Computed values

Q: What does r²SCAN give for Nb_Si^{0} (site 2 of 4) in Ta3NbSi4C8 in P3m1 (48-atom cell)?
A: The DOS near EF (about ±0.4 eV) is 0.192 states/eV per atom.

Q: What does PBEsol give for In2Ga2N3As in Cm?
A: The DOS near EF (about ±0.4 eV) is 0.124 states/eV per atom and the mixing energy relative to In4N3As and Ga4N3As in the Cm structure is 91.53 meV/atom.

Q: What does LDA give for TaSiC2 in P63mc?
A: The DOS near EF (about ±0.4 eV) is 0.362 states/eV per atom.

Task: estimate the PBE+D3(BJ) result for Al_Sn (site 4 of 4) in ordered SnS1.25Te0.75 in Cm (25% Al).
Answer: DOS near EF (about ±0.4 eV) 0.294 states/eV per atom

Q: What does PBE+D3(BJ) give for I substituting for Se (site 3 of 4) in Ta3NbSe8 in P-6m2 (4.17% I)?
A: The DOS near EF (about ±0.4 eV) is 0.522 states/eV per atom.

Task: estimate the LDA result for Nb2VN3 in P-6m2.
Answer: DOS near EF (about ±0.4 eV) 0.214 states/eV per atom

Q: What does r²SCAN give for N_i^{0} in ζ-Nb4C3 (28-atom cell)?
A: The DOS near EF (about ±0.4 eV) is 0.317 states/eV per atom.

Q: What does AM05 give for Ga2NAs in R3m?
A: The DOS near EF (about ±0.4 eV) is 0.185 states/eV per atom.

Q: What does PW91 give for RuAl in R-3m?
A: The DOS near EF (about ±0.4 eV) is 0.751 states/eV per atom.

Task: estimate the PBEsol result for a neutral C interstitial in HfZrN2 in R-3m (28-atom cell).
Answer: DOS near EF (about ±0.4 eV) 0.279 states/eV per atom

Task: estimate the LDA result for TiMoS3Se in P3m1 (remark: doubtful).
Answer: DOS near EF (about ±0.4 eV) 0.267 states/eV per atom

Task: estimate the r²SCAN result for H_i^{0} in W2B in I4/mcm (24-atom cell).
Answer: DOS near EF (about ±0.4 eV) 0.482 states/eV per atom